First-principles data

## amorphous InGaZnO4, O atom (bonded to 2 Ga and 1 Zn; 3.31 Å from the defect) at interstitial H (charge +1; as a hydroxyl; nearest metals Ga at 2.4 Å, Ga at 2.5 Å, In at 2.5 Å, In at 2.6 Å and Zn at 3.3 Å)
LAK on r2SCAN geometries results
remark: such values missed their lab check; a learned potential made the glass
oxygen-17 quadrupolar coupling C_Q: 5.17 MHz